First-principles data

[PBEsol] stannite-type Cu₂CoSnSe₄: net magnetic moment = 0.31 μB/atom
[r²SCAN] Cs₂Se [P6₃/mmc, #194], at 1 GPa: volume = 39.7 Å³/atom
[PBEsol] W₂Ta₂Si₃Ge [Pmm2, #25]: density of states within about 0.2 eV of the Fermi level = 0.530 states/eV per atom
[GLLB-SC] W₂S₃Se [P3m1, #156], uniaxial [11-20] strain of +3%, laterally clamped: hole mass (harmonic mean over directions) = 0.669 m_e
[PBE] CdZnSn₂O₆ [R3, #146], biaxial ε_∥ = +0.5%, (0001) plane: volume = 12.8 Å³/atom
[r²SCAN] W₇Mo [P-4m2, #115]: lattice constant a = 5.063 Å, lattice constant c = 5.044 Å, density = 17.76 g/cm³, mean distance to the nearest neighbour = 2.601 Å, shortest distance from W to its first shell of neighbours = 2.522 Å, longest distance from W to its first shell of neighbours = 3.100 Å
[PET-OMat-S (machine-learned potential)] Sc2ZnSnO6 [P-6m2], at 4 GPa: volume = 12.2 Å³/atom
[HSE06] TiSnS4, sheet: computed band gap = 0.83 eV
[optB88-vdW] SnGeBi₂Te₅ [R3m, #160], [1-100], [0001] shear strain component = +1.5%: energy relative to the unstrained cell = 0.205 meV/atom, shear stress = 0.111 GPa
[r²SCAN] MgPbZrHfO₆ [I-4, #82] (remark: doubtful): mean electron effective mass = 0.48 m_e
[mBJ] Mg5Se4Te [I-4m2]: mean electron effective mass = 0.28 m_e
[revPBE] MnSe [I-4m2, #119]: computed band gap = 1.41 eV; vs observed: MnSe (NaCl type, Fm-3m): band gap = 2.5 eV